intermetallic HfPdCu4 (space group F-43m, no. 216) was studied in r²SCAN, where its Hf 5d orbital occupancy per atom equals 3.2, its mean energy of the filled hafnium 5d states measured from the Fermi level equals -2.71 eV, its Pd 4d orbital occupancy per atom equals 9.3, its mean energy of the filled palladium 4d states measured from the Fermi level equals -3.13 eV, its Cu 3d orbital occupancy per atom equals 9.7 and its mean energy of the filled copper 3d states measured from the Fermi level equals -3.25 eV.